DFT results

Sn₄Ir₄Zr₃Hf (Pm) by LDA (remark: doubtful: it includes the strain energy of another functional's geometry) → mixing energy relative to HfIrSn and ZrIrSn in the Pnma structure 0.402 meV per atom